First-principles data

At the rev-vdW-DF2 on r2SCAN+rVV10 geometries level, one H2O molecule in amorphous Zr2Al2O7 (at one cell's lowest site, centred 2.06 Å from the nearest atom of the undisturbed glass, closest contact H to O 1.32 Å) (remark: not checked against measurements; a learned potential made the glass; bonds of the glass change; for the intact gas, which may also react with the glass) shows a ΔE_sol (free gas → dissolved state, negative if exothermic) of -0.47 eV.
At the r2SCAN+rVV10 level, a rocksalt (RS) AlN supercell with substitutional doping of 2.08 Zn per 100 cations and 2.08 O per 100 anions (fully relaxed, single Al47ZnN47O SQS) shows an average volume per cation of 16.48 Å³.